* BeHg3Te4 in #121, (001) face: r2SCAN+rVV10 (remark: about 0.5 eV more on a face of like energy) electron affinity (semilocal DFT) 4.24 eV, semilocal ionisation potential IP = E_vac − E_V 4.82 eV
* LiC5O4NH8 in #1, (001) face: r2SCAN+rVV10 (remark: from the mean of two unlike faces) electron affinity (semilocal DFT) 0.64 eV, semilocal ionisation potential IP = E_vac − E_V 6.14 eV
* defect chalcopyrite CdGa2Te4 in #82, (102) face: r2SCAN+rVV10 electron affinity (semilocal DFT) 4.06 eV, semilocal ionisation potential IP = E_vac − E_V 5.50 eV
* AlGa2N3 in #44, (010) face: DFT (r2SCAN) electron affinity (semilocal DFT) 3.27 eV, semilocal ionisation potential IP = E_vac − E_V 6.23 eV
* O6Sr2TeZn in #12, (110) face: DFT (r2SCAN) electron affinity (semilocal DFT) 2.92 eV, semilocal ionisation potential IP = E_vac − E_V 5.47 eV
* InSe3Si in #162, (0001) face: r2SCAN+rVV10 electron affinity (semilocal DFT) 4.83 eV, semilocal ionisation potential IP = E_vac − E_V 6.08 eV
* HgOTl2 in #160, (0001) face: r2SCAN+rVV10 electron affinity (semilocal DFT) 4.37 eV, semilocal ionisation potential IP = E_vac − E_V 4.95 eV
* Ba3O9Y4 in #148, (02-27) face: r2SCAN+rVV10 (remark: about 0.6 eV more on a face of like energy; the crystal distorts in a learned potential) electron affinity (semilocal DFT) 0.06 eV, semilocal ionisation potential IP = E_vac − E_V 4.18 eV
* Hg2OF2 in C2/m, (11-1) surface: DFT (r2SCAN) (remark: a learned potential puts a cut that couldn't be used 0.08 J/m² lower) electron affinity (semilocal DFT) 5.50 eV, semilocal ionisation potential IP = E_vac − E_V 6.38 eV
* Cl9Cs3Hg2Mn in #166, (10-11) face: r2SCAN+rVV10 (remark: edges about 0.5 eV deeper on a face of like energy) electron affinity (semilocal DFT) 4.41 eV, semilocal ionisation potential IP = E_vac − E_V 5.45 eV
* TlSbO2 in C2/c, (010) surface: r2SCAN+rVV10 electron affinity (semilocal DFT) 3.30 eV, semilocal ionisation potential IP = E_vac − E_V 4.81 eV
* MgO3Pt in #161, (11-20) face: DFT (r2SCAN) electron affinity (semilocal DFT) 5.39 eV, semilocal ionisation potential IP = E_vac − E_V 7.00 eV
* dolomite-type MgCd(CO3)2 in R-3, (10-14) surface: r2SCAN+rVV10 electron affinity (semilocal DFT) 2.75 eV, semilocal ionisation potential IP = E_vac − E_V 7.21 eV
* Ca3(PO4)2 in R-3m, (0001) surface: DFT (r2SCAN) electron affinity (semilocal DFT) -1.46 eV, semilocal ionisation potential IP = E_vac − E_V 4.84 eV
* O8Pb3Sr2 in #12, (31-1) face: DFT (r2SCAN) (remark: about 2.6 eV less on a face of like energy) electron affinity (semilocal DFT) 4.97 eV, semilocal ionisation potential IP = E_vac − E_V 6.71 eV
* Cu6GeS8W in #186, (11-20) face: DFT (r2SCAN) electron affinity (semilocal DFT) 3.94 eV, semilocal ionisation potential IP = E_vac − E_V 5.12 eV
* AgC4N3 in Ima2, (010) surface: r2SCAN+rVV10 electron affinity (semilocal DFT) 2.42 eV, semilocal ionisation potential IP = E_vac − E_V 6.25 eV
* CdLiSe3Tl in #8, (010) face: r2SCAN+rVV10 electron affinity (semilocal DFT) 5.10 eV, semilocal ionisation potential IP = E_vac − E_V 6.03 eV
* Nb3SeI3Cl4 in P3m1, (0001) surface: r2SCAN+rVV10 electron affinity (semilocal DFT) 4.61 eV, semilocal ionisation potential IP = E_vac − E_V 5.60 eV
* cation-ordered rock salt Li3NbO4, (100) face: DFT (r2SCAN) electron affinity (semilocal DFT) 2.01 eV, semilocal ionisation potential IP = E_vac − E_V 6.60 eV
* Li3O3Sc in #148, (0001) face: r2SCAN+rVV10 electron affinity (semilocal DFT) -0.99 eV, semilocal ionisation potential IP = E_vac − E_V 4.25 eV
* K3O6Te2Tl in #147, (10-11) face: r2SCAN+rVV10 electron affinity (semilocal DFT) 1.32 eV, semilocal ionisation potential IP = E_vac − E_V 4.33 eV
* Ba2InSe5Sm in #36, (010) face: r2SCAN+rVV10 (remark: 4f levels left out) electron affinity (semilocal DFT) 4.54 eV, semilocal ionisation potential IP = E_vac − E_V 6.06 eV
* BeCs2F4 in #62, (001) face: r2SCAN+rVV10 electron affinity (semilocal DFT) -0.94 eV, semilocal ionisation potential IP = E_vac − E_V 7.02 eV